Calculations on Sc$_{4}$Rh$_{2}$PtGa intermetallic in R-3m with r2SCAN yield a 400–700 nm absorption cross section per volume of a sphere in water in the small-particle limit of 22 μm²/μm³ and a 700–1350 nm absorption cross section per volume of a sphere in water in the small-particle limit of 6.6 μm²/μm³. With r2SCAN+rVV10, we obtain for Ba2IrBiN in P4/mmm a 400–700 nm absorption cross section per volume of a sphere in water in the small-particle limit of 20 μm²/μm³ and a 700–1350 nm absorption cross section per volume of a sphere in water in the small-particle limit of 4.9 μm²/μm³. Calculations on yttrium silver tin silicide (Y$_{3}$Ag$_{4}$Sn$_{2}$Si$_{2}$) in Immm with r2SCAN yield a 400–700 nm absorption cross section per volume of a sphere in water in the small-particle limit of 13 μm²/μm³ and a 700–1350 nm absorption cross section per volume of a sphere in water in the small-particle limit of 5.1 μm²/μm³. Calculations on ScZr$_{2}$Pd intermetallic in I4/mmm with r2SCAN yield a 400–700 nm absorption cross section per volume of a sphere in water in the small-particle limit of 18 μm²/μm³ and a 700–1350 nm absorption cross section per volume of a sphere in water in the small-particle limit of 4.2 μm²/μm³. With r2SCAN, we obtain for Ba2AuAl3 in Fmmm a 400–700 nm absorption cross section per volume of a sphere in water in the small-particle limit of 28 μm²/μm³ and a 700–1350 nm absorption cross section per volume of a sphere in water in the small-particle limit of 5.4 μm²/μm³. With r2SCAN, we obtain for Sr$_{3}$YZn$_{4}$ intermetallic in P4/mmm a 400–700 nm absorption cross section per volume of a sphere in water in the small-particle limit of 29 μm²/μm³ and a 700–1350 nm absorption cross section per volume of a sphere in water in the small-particle limit of 7.3 μm²/μm³. With r2SCAN, we obtain for NbCoAuZn intermetallic in P4mm a 400–700 nm absorption cross section per volume of a sphere in water in the small-particle limit of 15 μm²/μm³ and a 700–1350 nm absorption cross section per volume of a sphere in water in the small-particle limit of 4.6 μm²/μm³. Calculations on Y2AuSn in P21/m with r2SCAN yield a 400–700 nm absorption cross section per volume of a sphere in water in the small-particle limit of 21 μm²/μm³ and a 700–1350 nm absorption cross section per volume of a sphere in water in the small-particle limit of 6.7 μm²/μm³. Calculations on Sc3HfCu4 in R-3m with r2SCAN yield a 400–700 nm absorption cross section per volume of a sphere in water in the small-particle limit of 24 μm²/μm³ and a 700–1350 nm absorption cross section per volume of a sphere in water in the small-particle limit of 9.0 μm²/μm³. With r2SCAN, we obtain for cubic perovskite CsYbF$_{3}$ a 400–700 nm absorption cross section per volume of a sphere in water in the small-particle limit of 9.3 μm²/μm³ and a 700–1350 nm absorption cross section per volume of a sphere in water in the small-particle limit of 0.83 μm²/μm³. Calculations on Ca2YHfBi4 in P2/m with r2SCAN+rVV10 yield a 400–700 nm absorption cross section per volume of a sphere in water in the small-particle limit of 16 μm²/μm³ and a 700–1350 nm absorption cross section per volume of a sphere in water in the small-particle limit of 6.6 μm²/μm³. Calculations on FeRh8 in I4/mmm with r2SCAN yield a 400–700 nm absorption cross section per volume of a sphere in water in the small-particle limit of 6.5 μm²/μm³ and a 700–1350 nm absorption cross section per volume of a sphere in water in the small-particle limit of 1.5 μm²/μm³. Calculations on SrMg3Al2 in C2/m with r2SCAN yield a 400–700 nm absorption cross section per volume of a sphere in water in the small-particle limit of 13 μm²/μm³ and a 700–1350 nm absorption cross section per volume of a sphere in water in the small-particle limit of 4.7 μm²/μm³. Calculations on LaPtBi2 in P4/nmm with r2SCAN+rVV10 yield a 400–700 nm absorption cross section per volume of a sphere in water in the small-particle limit of 19 μm²/μm³ and a 700–1350 nm absorption cross section per volume of a sphere in water in the small-particle limit of 6.3 μm²/μm³. Calculations on AuHf$_{4}$N$_{2}$S in P-6m2 with r2SCAN yield a 400–700 nm absorption cross section per volume of a sphere in water in the small-particle limit of 19 μm²/μm³ and a 700–1350 nm absorption cross section per volume of a sphere in water in the small-particle limit of 3.9 μm²/μm³. Calculations on Ta$_{9}$NbSeS$_{3}$ in P4mm with r2SCAN+rVV10 yield a 400–700 nm absorption cross section per volume of a sphere in water in the small-particle limit of 15 μm²/μm³ and a 700–1350 nm absorption cross section per volume of a sphere in water in the small-particle limit of 5.0 μm²/μm³.